| Formula | Case | Theory | Result |
|---|---|---|---|
| gaseous GeBr⁺ | singlet, cation of: bromogermylidyne radical | ωB97X-D3(BJ) | germanium–bromine distance 2.190 angstrom |
| gaseous GeBr2I | name: dibromoiodogermyl radical | ωB97X-D3(BJ) | centre-to-ligand Ge–Br distance 2.297 angstrom; germanium–iodine distance 2.488 angstrom; Br-Ge-Br bond angle 108 degrees; bond angle ∠(Br–Ge–I) 110 degrees |
| gaseous GeBr4 | - | PBE0-D3(BJ) | Ge-Br bond length (central atom to ligand) 2.275 angstrom; intrinsic atomic orbital (IAO) charge of the central Ge atom 0.75 e; atoms-in-molecules (AIM) charge of the central Ge atom 1.60 e |